DFT results

| Crystal | Space group | System | Theory | Remark | Result |
|---|---|---|---|---|---|
| baddeleyite-type HfO2 | - | substitutional nickel impurity at the hafnium site (Ni_Hf), spin-polarized, total moment 2 μB at charge state -2 and 1 μB at charge state -3 | HISS + one-dimensional multiphonon theory with HSE06 coupling | a lower electronic state was found; the carrier changes its orbital on the way; one vibration describes it poorly; such values missed their lab check badly, and real capture can be far faster | direct multiphonon-emission cross section for conduction-band electron capture at 300 K, q = -2 1.4e-23 cm² |
| 4H-SiC | P63mc | Ag on Si's site, on the hexagonal site of Si, net spin 2 μB at charge +1 and 3 μB at charge 0 | r2SCAN + one-dimensional multiphonon theory with HSE06 coupling | such values missed their lab check badly, and real capture can be far faster | direct multiphonon hole capture cross-section at 300 K, charge state 0 6e-15 cm² |
| monoclinic InGaZnO4 | P2/m | silicon–vacancy defect pair (Si_Ga–v_O), with an ordered cation distribution, O site with local environment 1 Ga + 3 In, mean neighbour distance 2.15 Å, net spin moment 1 μB when the charge is +2 and 0 μB when it is +1, in a metastable geometry when it is +1 | DD-r2SCAN + one-dimensional multiphonon theory with HSE06 coupling | one charge is never the lowest (negative U); the pair isn't bound at some charges; from an extrapolated curve; near or past the s-wave limit, so it only shows fast capture; such values missed their lab check badly, and real capture can be far faster | direct multiphonon-emission cross section for conduction-band electron capture at 300 K, q = +2 1.2e-11 cm² |
| hexagonal GaN | - | substitutional germanium impurity at the nitrogen site (Ge_N), μ_tot(q = +2) = 3 μB, μ_tot(q = +1) = 2 μB, q = +1 in a metastable atomic configuration | HISS + one-dimensional multiphonon theory with HSE06 coupling | such values missed their lab check badly, and real capture can be far faster | direct multiphonon hole capture cross-section at 300 K, charge state +1 4.9e-19 cm² |
| Si-I | - | arsenic-vacancy complex (As_Si–v_Si), spin-polarized, total moment 1 μB at charge state 0 and 0 μB at charge state -1 | HISS + one-dimensional multiphonon theory with HSE06 coupling | the spin is unsure; such values missed their lab check badly, and real capture can be far faster | direct multiphonon-emission cross section for conduction-band electron capture at 300 K, q = 0 9.7e-14 cm² |
| α-quartz SiO2 | P3221 | Ga on Si's site, net spin 1 μB at charge 0 and 0 μB at charge -1 | HISS + one-dimensional multiphonon theory with HSE06 coupling | the carrier changes its orbital on the way; from an extrapolated curve; other routes probably dominate; near or past the s-wave limit, so it only shows fast capture; such values missed their lab check badly, and real capture can be far faster | direct multiphonon hole capture cross-section at 300 K, charge state -1 4.6e-13 cm² |
| beta-Si3N4 | - | substitutional iridium impurity at the silicon site (Ir_Si), spin-polarized, total moment 0 μB at charge state +1 and 1 μB at charge state 0 | DD-r2SCAN + one-dimensional multiphonon theory with HSE06 coupling | depends on where the coupling is taken; such values missed their lab check badly, and real capture can be far faster | direct multiphonon hole capture cross-section at 300 K, charge state 0 1.1e-19 cm² |
| monoclinic ZrO2 | P21/c | substitutional rhenium impurity at the zirconium site (Re_Zr), spin-polarized, total moment 1 μB at charge state -4 and 0 μB at charge state -5 | r2SCAN + one-dimensional multiphonon theory with HSE06 coupling | one charge is never the lowest (negative U); the repulsion is overstated; such values missed their lab check badly, and real capture can be far faster | direct multiphonon-emission cross section for conduction-band electron capture at 300 K, q = -4 4.4e-23 cm² |
| alpha-Al2O3 | - | rhodium in an interstitial position (Rh_i), spin-polarized, total moment 0 μB at charge state -1 and 1 μB at charge state -2 | HSE06 + one-dimensional multiphonon theory | the same atoms are lower as another defect; from an extrapolated curve; such values missed their lab check badly, and real capture can be far faster | direct multiphonon-emission cross section for conduction-band electron capture at 300 K, q = -1 7.5e-19 cm²; direct multiphonon-emission cross section for conduction-band electron capture at 150 K, q = -1 2.5e-21 cm²; direct multiphonon-emission cross section for conduction-band electron capture at 450 K, q = -1 1e-17 cm²; electron capture coefficient C_n at 300 K by direct multiphonon capture, initial charge state -1 1.4e-11 cm³/s; thermal activation energy of σ_n near 300 K, electron capture at q = -1 0.19 eV |
| zinc-blende InP | F-43m | phosphorus vacancy defect (v_P), spin-polarized, total moment 1 μB at charge state 0 and 0 μB at charge state -1 | r2SCAN + one-dimensional multiphonon theory with HSE06 coupling | one charge is never the lowest (negative U); other routes probably dominate; such values missed their lab check badly, and real capture can be far faster | direct multiphonon-emission cross section for conduction-band electron capture at 300 K, q = 0 1.9e-17 cm² |
| beta-Ga2O3 | C2/m | carbon in an interstitial position (C_i), μ_tot(q = 0) = 0 μB, μ_tot(q = -1) = 1 μB, q = 0 in a metastable atomic configuration | HSE06 + one-dimensional multiphonon theory | a lower electronic state was found; one vibration describes it poorly; the host also self-traps holes; other routes probably dominate; such values missed their lab check badly, and real capture can be far faster | direct multiphonon hole capture cross-section at 300 K, charge state -1 4.3e-23 cm²; direct multiphonon hole capture cross-section at 150 K, charge state -1 2.5e-23 cm²; direct multiphonon hole capture cross-section at 450 K, charge state -1 2.1e-22 cm²; hole capture coefficient C_p at 300 K by direct multiphonon capture, initial charge state -1 2.6e-16 cm³/s; activation energy of the hole capture cross section near 300 K for charge state -1 0.07 eV |
| c-In2O3 | - | substitutional bismuth impurity at the indium site (Bi_In), 6-fold O-coordinated In site, mean distance 2.19 Å, total magnetic moment 0 μB for q = +2 and 1 μB for q = +1, metastable configuration for q = +2 | HSE06 + one-dimensional multiphonon theory | from an extrapolated curve; near or past the s-wave limit, so it only shows fast capture; such values missed their lab check badly, and real capture can be far faster | direct multiphonon-emission cross section for conduction-band electron capture at 300 K, q = +2 5.9e-12 cm²; direct multiphonon-emission cross section for conduction-band electron capture at 150 K, q = +2 1.3e-11 cm²; direct multiphonon-emission cross section for conduction-band electron capture at 450 K, q = +2 3.6e-12 cm²; electron capture coefficient C_n at 300 K by direct multiphonon capture, initial charge state +2 0.00015 cm³/s; thermal activation energy of σ_n near 300 K, electron capture at q = +2 -0.03 eV |